Simulation summary

Compound, Space group, Case, Theory, Remark, Result, experiment
Mg2HgSe3, Cmc21, -, r2SCAN, -, ΔHf -1.06 eV per atom, -
Ti6Fe7Al17, Fm-3m, -, r2SCAN, -, max. atomic moment 2.20 μB; saturation magnetic polarisation Js 0.05 T; abs(P(EF)) 24 %; min(E_non-FM) − EFM -110.1 meV per magnetic atom, -
HgCdS2, P-4m2, -, DD-r2SCANH with spin-orbit coupling, -, computed VBM–CBM gap 1.37 eV, -
Nd3Au3Bi4, I-43d, (411) surface, r2SCAN+rVV10, may be polar, γ_surf 1.12 J m⁻², -
Ir7MoN16, P1, -, HSEsol, -, cell volume per atom 8.9 Å³ per atom, -
Mn2Sb2O7, Fd-3m, -, r2SCAN, -, theoretical density 5.89 g cm⁻³; energy above the convex hull of competing phases 87 meV atom⁻¹; cohesive energy 4.51 eV per atom, -
TmNi2Ge2, I4/mmm, -, "r2SCAN, from the Fermi surface", -, mean plasma frequency 5.03 eV, -
FeSb3O7, C2221, -, HSE06, -, computed VBM–CBM gap 0.43 eV, -
CdZnTe2, I-42d, "gap: HSE06, wavelength: 589, thickness: 500", r2SCAN with independent particles and HSE06's gap, -, spread of the absorption onset energy E_onset between polarisations 0.01 eV; abs. coeff. (589 nm) 3.33 per μm; theoretical maximum solar cell efficiency for a film 500 nm thick 25.3 %; high-frequency dielectric constant ε∞ in the independent-particle approximation 7.33, -
MnGaSn, I4/mmm, -, r2SCAN, -, bulk modulus B0 67 GPa, -
rocksalt potassium fluoride, -, -, r2SCAN, -, high-frequency dielectric constant ε∞ (r2SCAN) 1.95, electronic permittivity = 1.85
TiNb2O6, P321, "neutral vacancy on the oxygen sublattice, O-rich growth conditions", r2SCAN, -, E_f 5.58 eV, -
Lu4AlN3(10-10), P63/mmc, -, r2SCAN+rVV10, -, γ_surf 1.65 J m⁻², -
Ti2MoIr, Fm-3m, (110) surface, r2SCAN, -, WF 4.42 eV, -
MgSnAsP, I212121, bismuth atom occupying a tin lattice site, "the study of a defect (r2SCAN+rVV10, against HSE06's band edges)", -, defect formation energy at mid-gap under the most favorable growth conditions 1.45 eV, -
bismuth oxytelluride, I4/mmm, -, HSE06, -, cell volume per atom 20.1 Å³ per atom, -